With PBEsol, we obtain for Mg2LuB6 (Cmmm) a lattice parameter a of 3.127 angstrom, a cell parameter along the b axis of 16.09 angstrom, a c-axis lattice parameter of 3.583 angstrom, a theoretical density of 5.312 g/cm^3, an average distance from each atom to its closest neighbor of 2.024 angstrom and a Mg–neighbour distance averaged over the 12 closest atoms of 2.529 angstrom.